Simulation summary

| Formula | Space group | Method | Remark | Result |
|---|---|---|---|---|
| AsBiMnO$_{5}$ | P$\bar{1}$, triclinic | HSE06 | - | maximum local moment m$_{max}$ 4.21 μ_B; magnetisation μ$_{0M}$ 0.00 T; energy of the lowest non-ferromagnetic order relative to the ferromagnetic state -4 meV per magnetic atom |
| Cd$_{15}$Hg$_{16}$O$_{16}$Se$_{16}$Tc | P1, triclinic | r2SCAN | - | maximum local moment m$_{max}$ 0.53 μ_B; magnetisation μ$_{0M}$ 0.02 T |
| Cu$_{2}$O$_{2}$Tl | Imma, orthorhombic | r2SCAN | - | maximum local moment m$_{max}$ 0.58 μ_B; magnetisation μ$_{0M}$ 0.00 T; energy of the lowest non-ferromagnetic order relative to the ferromagnetic state -6 meV per magnetic atom |
| Ba$_{3}$O$_{7}$Ru$_{2}$ | I4/mmm, tetragonal | r2SCAN+U | the magnetic order is undecided | maximum local moment m$_{max}$ 1.08 μ_B; magnetisation μ$_{0M}$ 0.27 T; absolute spin polarisation at the Fermi level 96 %; energy of the lowest non-ferromagnetic order relative to the ferromagnetic state 1 meV per magnetic atom |
| O$_{32}$SnTi$_{7}$V$_{16}$ | I$\bar{4}$2m, tetragonal | r2SCAN+U | - | maximum local moment m$_{max}$ 2.13 μ_B; magnetisation μ$_{0M}$ 0.00 T; energy of the lowest non-ferromagnetic order relative to the ferromagnetic state -186 meV per magnetic atom |
| AlGa$_{3}$Ni$_{9}$Tc$_{3}$ | P4/mmm, tetragonal | r2SCAN | - | maximum local moment m$_{max}$ 1.01 μ_B; magnetisation μ$_{0M}$ 0.00 T; absolute spin polarisation at the Fermi level 0.00 % |
| Bi15PdSc16S48 | P1 | r2SCAN | the magnetic order is undecided | maximum local moment m$_{max}$ 0.42 μ_B; magnetisation μ$_{0M}$ 0.01 T; energy of the lowest non-ferromagnetic order relative to the ferromagnetic state 0.0 meV per magnetic atom |
| Fe$_{3}$Ni$_{13}$ | Im$\bar{3}$m, cubic | r2SCAN | - | maximum local moment m$_{max}$ 3.16 μ_B; magnetisation μ$_{0M}$ 1.25 T; absolute spin polarisation at the Fermi level 61 %; energy of the lowest non-ferromagnetic order relative to the ferromagnetic state 66 meV per magnetic atom |
| CuNi$_{7}$S$_{16}$ | R$\bar{3}$, rhombohedral | r2SCAN | - | maximum local moment m$_{max}$ 1.28 μ_B; magnetisation μ$_{0M}$ 0.07 T; absolute spin polarisation at the Fermi level 10 %; energy of the lowest non-ferromagnetic order relative to the ferromagnetic state -63 meV per magnetic atom |
| Co$_{3}$FeLa$_{4}$O$_{12}$ | P$\bar{1}$, triclinic | r2SCAN | - | maximum local moment m$_{max}$ 3.73 μ_B; magnetisation μ$_{0M}$ 0.00 T; energy of the lowest non-ferromagnetic order relative to the ferromagnetic state -9 meV per magnetic atom |
| Tl2Ni3F8 | R-3m | r2SCAN+U | the magnetic order is undecided | maximum local moment m$_{max}$ 1.75 μ_B; magnetisation μ$_{0M}$ 0.33 T; energy of the lowest non-ferromagnetic order relative to the ferromagnetic state 0.0 meV per magnetic atom |
| Cd$_{2}$O$_{8}$Ru$_{3}$ | C2/m, monoclinic | r2SCAN | - | maximum local moment m$_{max}$ 1.20 μ_B; magnetisation μ$_{0M}$ 0.00 T |